Simulation summary

SiCl₄ adsorbed on Si-terminated Mo₃Si(110) precovered with 4.4 Cl per nm², 1.35 nm² cell / rev-vdW-DF2 / shortest adsorbate-to-substrate Cl–Mo bond distance 2.96 Å / longest Cl–Si bond in the adsorbed species 2.07 Å